r²SCAN run on CaYPuO6 (space group P-31c) finished: computed band gap = 2.06 eV
r²SCAN run on Mg5Ag6In (space group Immm) (remark: metallic, and in good metals electrons carry most of the heat) finished: bulk over shear modulus = 2.35, longitudinal sound speed = 4.15 km/s, transverse sound speed = 2.16 km/s, mean sound speed = 2.42 km/s, Debye temperature = 273 K, minimum lattice thermal conductivity = 0.68 W/(m K)